Calculated properties

Formula  Symmetry  System  Theory  Remark  Result
Cu2SnS3  Cc, No. 9  (010) face, 17.2 Å thick film  PBE+D3  doubtful: it includes the strain energy of another functional's geometry  surface energy 0.72 J/m²
Hf2GeSiO8  I-4  neutral O interstitial, 24-atom cell, from the pure elements  vdW-DF-cx  doubtful: it includes the strain energy of another functional's geometry  formation energy 1.63 eV